Simulation summary

P interstitial migration in copper (Cu) [Fm-3m] (p(PH3) = p(H2) = 1 bar, assuming a dilute solution and no compound formation) was studied in PBEsol + harmonic transition-state theory on rescaled r2SCAN geometries and vibrations (remark: not checked against measurements), where its log₁₀[Φ/(atoms m⁻¹ s⁻¹)] at 100 °C equals -15.5, its log₁₀[Φ/(atoms m⁻¹ s⁻¹)] at 400 °C equals 1.9 and its log₁₀[Φ/(atoms m⁻¹ s⁻¹)] at 800 °C equals 10.2.

wurtzite-type Al0.75Sc0.25N containing Zr at 12.5% of cation sites and charge-balancing cation vacancies at 4.17% of cation sites (zero external stress, random alloy modelled by one Al28Sc12Zr6N48 SQS) was studied in HSE06 hybrid DFT, where its piezoelectrically stiffened longitudinal sound velocity along the c axis equals 8.24 km/s.

Within r2SCAN+rVV10, Ti-doped m-HfO2 (P21/c), 18.8 cat% Ti (zero external stress, random alloy modelled by one Hf26Ti6O64 SQS) is found to have a mean net Bader charge of Ti of 2.35 e, a mean net Bader charge of Hf of 2.72 e and a mean net Bader charge of O of -1.33 e.

Within r2SCAN + SOC, eta-Nb3Ni2Si (r²SCAN geometry) is found to have a v_F (Fermi-surface average) of 1.42 ×10⁵ m/s.